TM predicts that a gallium atom occupying a tin lattice site (Ga_Sn) in RbCrSnSe4 (space group #6) (on 1 of 4 sublattice sites) has a total magnetization of the cell of 11 μ_B and a largest single-site spin moment (m_max) of 2.941 μ_B.
AM05 gives a gold atom occupying a silicon lattice site (Au_Si) in alpha-quartz SiO2 (16.7% Au doping) a total magnetization of the cell of 1 μ_B and a largest single-site spin moment (m_max) of 0.205 μ_B.
LDA predicts that B substituting for S (site 2 of 3) in V5S8 (space group C2/m) (1 in 16) (remark: doubtful: the moment doesn't fit the electron count, so bands are partly filled on this k-mesh) has a total magnetization of the cell of 5.436 μ_B and a largest single-site spin moment (m_max) of 1.718 μ_B.
r2SCAN gives a neutral vacancy on the calcium sublattice (V_Ca) in Ca2LuSbO6 (space group #148) (periodic cell with 40 atoms) a total magnetization of the cell of 2 μ_B and a largest single-site spin moment (m_max) of 0.275 μ_B.